At the DFT-r2SCAN level, an In atom (bonded to 5 O; 3.23 Å from the defect) at an O vacancy (charge 0; the missing O was bonded to 3 In; nearest metals In at 1.7 Å, In at 1.8 Å, In at 2.1 Å, Zn at 3.1 Å and In at 3.2 Å) in InGaZnO4 in the amorphous phase (remark: such values missed their lab check, which had only other elements; a learned potential made the glass) shows a ¹¹⁵In C_Q of 197 MHz and an EFG asymmetry parameter η of 0.85.